* bare (110)-oriented tungsten surface, surface W atom (bonded to 10 W, and to Br and Hf of the adsorbate; level with the adsorbate-free surface's top heavy atom; one of 4 alike) beside reacted HfBr4 (split into Br2Hf (on W) and 2 × Br (on W)), surface concentration Γ = 0.88 nm⁻²: r2SCAN on r2SCAN+rVV10 geometries (remark: other products may be lower) ground-state partial charge on W from Bader analysis -0.07 e, q_Bader(W) with the core hole (hole charge included) -0.67 e, spread of the W 4f7/2 initial-state shifts across like atoms (highest minus lowest) 0.34 eV